Simulation summary

DFT (r2SCAN) predicts that HfNi3 (space group P63/mmc, no. 194) has a σ_abs/V for a small spherical nanoparticle in water at λ = 400–700 nm of 11 μm²/μm³ and a σ_abs/V for a small spherical nanoparticle in water at λ = 700–1350 nm of 2.6 μm²/μm³. DFT (r2SCAN) predicts that NiGa2 (space group I4/mmm) has a σ_abs/V for a small spherical nanoparticle in water at λ = 400–700 nm of 16 μm²/μm³ and a σ_abs/V for a small spherical nanoparticle in water at λ = 700–1350 nm of 6.1 μm²/μm³. DFT (r2SCAN) predicts that MgRhAl11 (space group C2/m) has a σ_abs/V for a small spherical nanoparticle in water at λ = 400–700 nm of 6.8 μm²/μm³ and a σ_abs/V for a small spherical nanoparticle in water at λ = 700–1350 nm of 1.8 μm²/μm³. DFT (r2SCAN) gives Au4SiBi (space group Cmcm, no. 63) a σ_abs/V for a small spherical nanoparticle in water at λ = 400–700 nm of 15 μm²/μm³ and a σ_abs/V for a small spherical nanoparticle in water at λ = 700–1350 nm of 3.8 μm²/μm³.